Calculated properties

Within MACE-MPA-0 (machine-learned potential), neutral interstitial H in Cd2HgZn3Se6 (#156) (relative to the pure elements, supercell of 36 atoms) is found to have a formation energy of 1.3 eV.